compound; space group; case; functional; remark; result
amorphous InZnO_x (In/Zn = 1/2); -; "H atom (neighbours Zn at 1.75 Å (which has 5 O), Zn at 1.77 Å (4 O); nearest O at 2.44 and 2.54 Å) at an O vacancy with one H 2.0 Å away (charge 0; as H on metal; the missing O was bonded to 2 In and 2 Zn; the metals nearest to the vacant site are Zn at 1.9 Å, In at 2.0 Å, In at 2.2 Å, Zn at 3.0 Å and Zn at 3.3 Å)"; LAK on r²SCAN geometries; "a learned potential made the glass; it may ionize in a larger cell; this form is never the stable one in HSE06"; s-like net spin within the atom's PAW radius 0.029 electrons
glassy Ga2O3; -; "O atom (bonded to 3 Ga; 2.87 Å from the defect) at an O vacancy (charge +2; the missing O was bonded to 3 Ga; nearest metals Ga at 1.7 Å, Ga at 2.1 Å, Ga at 2.8 Å, Ga at 3.1 Å and Ga at 3.6 Å)"; HSE06 on r²SCAN geometries; "such values missed their lab check; a learned potential made the glass; includes a lasting rearrangement of the glass"; ¹⁷O C_Q 5.66 MHz
bare Cu(111); -; "surface Cu atom (bonded to 9 Cu, and to Sc of the adsorbate; level with the adsorbate-free surface's top heavy atom) beside intact adsorbed ScCp3, coverage 1.14 per nm²"; r²SCAN+rVV10; partly dissociated, with a bond stretched by over 18%; "lower end of the Cu–Cu bond-length range 2.46 angstrom; longest Cu–Cu bond length 2.56 angstrom; surface–adsorbate Cu–Sc bond length 3.40 angstrom"
restructured form of adsorbate-free β-Si3N4(0001) with 4.0 nm⁻² substitution sites, each 2 N → 3 O; -; lateral cell area of 1.50 nm²; r²SCAN+rVV10; a rebuilt layer, which a real surface needn't reach; number of severed backbonds in the slab cell 2
α-cristobalite SiO2(101) with a single-silanol surface concentration of 4.9 × 10¹⁴ cm⁻²; -; "reaction Sn-O-H* + SiH(NMe2)3 → Sn-O-SiH(NMe2)2* + HNMe2 (next cycle's ligand exchange; following O-H* + SnCl4 → O-SnCl3* + HCl and then O-SnCl3* + H2O → O-SnCl2(OH)* + HCl and then O-SnCl2(OH)* + H2O → O-SnCl(OH)2* + HCl and then O-SnCl(OH)2* + H2O → O-Sn(OH)3* + HCl; the grafted Sn is bonded to one O and one OH of the surface), periodic cell with a 1.63 nm² cross section"; RPBE//r²SCAN+rVV10; "r2SCAN+rVV10 missed its lab check on barriers; a lower path may exist; the barrier may be largely the molecule's release from another site; the starting surface has a lower form"; "activation energy from the adsorbed state 0.79 eV; energy of the activated complex with the isolated reactants taken as zero 1.11 eV; backward activation energy from the adsorbed product complex 1.57 eV; overall Ea (max. rise from any state to a later state, incl. desorption) 1.11 eV"
amorphous InZnO_x (In/Zn = 1/1); -; "O atom (bonded to 3 In and 1 Zn; to 2 In and 1 Zn without the defect; 3.24 Å from the defect) at an O vacancy (charge +2; the missing O was bonded to 2 In and 2 Zn; nearest metals In at 2.1 Å, In at 2.2 Å, Zn at 2.4 Å, Zn at 2.7 Å and Zn at 3.3 Å)"; HSE06 on r²SCAN geometries; "such values missed their lab check; a learned potential made the glass"; ¹⁷O C_Q 1.67 MHz
freestanding Hf0.5Zr0.5O2 membrane with (100) faces and 3 cation layers, derived from the polar oIII polymorph (Pca2_1); -; polar c axis, layer-by-layer Hf/Zr ordering, no adsorbates; one-shot HSE06 on r²SCAN+rVV10 orbitals and geometries; "not checked against measurements; it may have no barrier to the lower form; only metastable"; "surface energy γ (mean of both faces) 1.84 J/m^2; energy above the bulk monoclinic (P21/c) polymorph 1043.4 meV per cation"
monoclinic ZrO2; P21/c; Pd on Zr's site, net spin 2 μB at charge +2 and 1 μB at charge +1, in a metastable form at charge +1; DD-r²SCAN; "the same atoms are lower as another defect; the host also self-traps holes; such barriers missed their lab check, and real ones can be far lower"; "classical barrier for hole capture at charge state +1 (configuration-coordinate diagram) 0.01 eV; Marcus barrier for valence-band hole capture by the +1 charge state 0.01 eV"